According to RPBE//rev-vdW-DF2, the reaction CH3OH* → CH3* + OH* on Ru(0001) precovered with 2.9 CH2CHCH2 per nm² (1.02 nm² cell) (remark: not checked against measurements) has a reaction energy for separately adsorbed reactants and products of -0.14 eV. According to harmonic transition-state theory on r²SCAN+rVV10//rev-vdW-DF2, the reaction Hf(CH3)2Cp2* → Hf(CH3)Cp2* + CH3* on Hf/N-terminated HfN(100) (remark: the same calculation in rev-vdW-DF2 missed its lab check on barriers; an adsorbed state has a lower form, perhaps behind a barrier) has a log10 of the forward rate constant in s⁻¹ at 200 °C of 6.0, a log10 of the forward rate constant in s⁻¹ at 300 °C of 7.0 and a log10 of the forward rate constant in s⁻¹ at 400 °C of 7.7. According to RPBE ΔSCF on r²SCAN+rVV10 geometries, a surface Co atom (bonded to H and 9 Co, and to C of the adsorbate; level with the adsorbate-free surface's top heavy atom; one of 2 alike) beside intact adsorbed (benzene)(1,3-cyclohexadiene)ruthenium on uncovered (0001) face of cobalt (adsorbate coverage of 1.19 per nm²) (remark: its lab check passed, but had no case like this; partly dissociated, with a bond stretched by over 18%; its calibration, in a metal, may not carry over; about the mean of a spin-split line) has a BE(Co 2p3/2) relative to the Fermi edge with single-line experimental calibration of 778.19 eV. According to DFT-r2SCAN, an O atom (bonded to 3 Ga at 1.84 to 1.89 Å) (the higher in coupling of 2 such) in amorphous In-Ga mixed oxide with a molar In-to-Ga ratio of 1:5 (defect-free, melt-quenched sample 8) (remark: such values missed their lab check; a learned potential made the glass) has a ¹⁷O quadrupolar coupling constant C_Q of 4.76 MHz and an electric field gradient asymmetry parameter of 0.37. According to DFT-r2SCAN, cubic diamond (Fd-3m) with 1.56% substitution of C by As (dopant density 2.8×10²¹ cm⁻³) (neutral dopants in a periodic supercell, undoped r2SCAN lattice parameters, without SOC) (remark: not checked against measurements) has an energy shift on doping of the lowest component of the split conduction band minimum of -0.323 eV, a CB-edge spectral weight in the lowest split level of 49 %, a ΔE of the second-lowest split CBM level (doped minus undoped) of -0.105 eV and a spectral weight of the first excited sublevel of the split conduction band minimum (CBM) of 48 %. At the r²SCAN with half a core hole level, an O atom (neighbours Zn at 1.97 Å (which has 4 O), Zn at 2.00 Å (4 O), In at 2.16 Å (6 O), In at 2.41 Å (5 O)) in amorphous In-Zn mixed oxide with a molar In-to-Zn ratio of 2:1 (pristine, quenched model 5, 1 eV broadening, energies calibrated against the measured ZnO peak) (remark: such values missed their lab check; a learned potential made the glass) shows an E_onset (O K-edge, σ = 0.25 Mb) of 531.30 eV, an O K-edge XAS centroid (528–548 eV) of 538.43 eV, a location of the 1st of 3 maxima in the O K-edge absorption cross-section of 533.4 eV, an energy of the 2nd of 3 maxima in the oxygen K-edge X-ray absorption spectrum of 537.8 eV and a photon energy at the 3rd of 3 O K-edge absorption maxima of 544.3 eV. According to r²SCAN+rVV10, Cu dopant at the coincidence-site-lattice interface between Rh(111) and two stacked graphene sheets (preferred site, 1 solute/0.81 nm², 13:16 surface cells, twisted by 13.9°, graphene strained by -1.6% and -1.6% in plane) (remark: an idealized interface, with no sites tried inside the graphene) has a d_min(Cu-Rh) at the Cu solute of 2.65 Å, a d_min(Cu-C) at the Cu solute of 3.38 Å, a Bader charge of the Cu solute of 0.18 e, a Hirshfeld magnetic moment of the Cu solute of 0.00 Bohr magnetons and a Voronoi atomic volume of segregated Cu of 16.3 Å³. At the HSE06 on r²SCAN geometries level, a Ga atom (bonded to 5 O; 3.32 Å from the defect) at an O vacancy (charge 0; the missing O was bonded to 2 In and 1 Ga; nearest metals Ga at 1.5 Å, In at 1.9 Å, In at 2.4 Å, In at 3.2 Å and Ga at 3.3 Å) in amorphous In-Ga mixed oxide with a molar In-to-Ga ratio of 2:1 (remark: such values missed their lab check; a learned potential made the glass) shows a NQCC C_Q for Ga-71 of 6.7 MHz.